Compound; System; Method; Remark; Result
GaN (wurtzite), Lu content 33.3% of cation sites; ε = -3% (biaxial), (0001) film, Ga32Lu16N48 SQS supercell, collective wurtzite-to-wurtzite inversion via the layered-hexagonal geometry; HSE06 on r2SCAN+rVV10 geometries; -; calculated band gap (at the transition state) 2.45 eV
amorphous Ga-Zn-O with Ga:Zn = 2:1; "O atom (bonded to 3 Ga; 2.70 Å from the defect) at interstitial H (charge -1; as H on metal; nearest metals Ga at 1.6 Å, Zn at 1.8 Å, Ga at 3.0 Å, Ga at 3.1 Å and Ga at 3.2 Å)"; HSE06 on r2SCAN geometries; "such values missed their lab check; a learned potential made the glass; usually not the lowest form at this charge; includes a lasting rearrangement of the glass"; ¹⁷O quadrupolar coupling constant C_Q 7.02 MHz
α-cristobalite SiO2(101) with 4.9 single silanols per nm²; "reaction In-O-H* + ZnEt2 → In-O-ZnEt* + C2H6 (next cycle's ligand exchange; following O-H* + InMe3 → O-InMe2* + CH4 and then O-InMe2* + H2O → O-InMe(OH)* + CH4 and then O-InMe(OH)* + H2O → O-In(OH)2* + CH4; the grafted In is bonded to one O and one OH of the surface), 1.63 nm² cell"; transition-state theory on r2SCAN+rVV10; "this method missed its lab check on barriers; the starting surface has a lower form"; "log_10 r for barrier crossing from the gas phase (r in s⁻¹ per unoccupied site, p = 1 Torr, T = 100 °C) 1.1; log_10 r for barrier crossing from the gas phase (r in s⁻¹ per unoccupied site, p = 1 Torr, T = 200 °C) 0.8; log_10 r for barrier crossing from the gas phase (r in s⁻¹ per unoccupied site, p = 1 Torr, T = 300 °C) 0.7; log_10 r for barrier crossing from the gas phase (r in s⁻¹ per unoccupied site, p = 1 Torr, T = 400 °C) 0.6; log10(k/s⁻¹) from the adsorbed state at 100 °C 3.6; log10(k/s⁻¹) from the adsorbed state at 200 °C 5.3"
adsorbed SiH3CH3 → adsorbed SiH2CH3 + adsorbed H on Ni/Si-terminated NiSi(111) bearing 1.9 Me-amd ligands per nm²; 1.54 nm² cell, Me-amd: N,N'-dimethylacetamidinate; harmonic transition-state theory on RPBE//rev-vdW-DF2; "the search may have missed a lower arrangement of the layer; the reactant is unbound in this method, so this means little"; "log10 of the forward rate constant in s⁻¹ at 200 °C 9.1; log10 of the forward rate constant in s⁻¹ at 300 °C 9.5; log10 of the forward rate constant in s⁻¹ at 400 °C 9.7"